First-principles data

According to rev-vdW-DF2, the elementary step CH₃CH₂I* → C₂H₅* + I* on EtCp-covered Ir(111) (1.9 EtCp nm⁻²) (1.61 nm² cell) (remark: this method missed its lab check on clean surfaces' barriers; any barrier to entering the layer is left out; further bonds break past the saddle) has an energy of the transition state relative to the gas-phase reactant of -0.58 eV.
At the rev-vdW-DF2 level, the reaction HCOOH* → COOH* + H* on Ru(0001) precovered with 2.5 acac per nm² (1.59 nm² cell, acac: acetylacetonate) (remark: this method missed its lab check on clean surfaces' barriers; any barrier to entering the layer is left out; the saddle is mainly another motion than the bond's breaking) shows an energy of the transition state relative to the gas-phase reactant of -0.45 eV.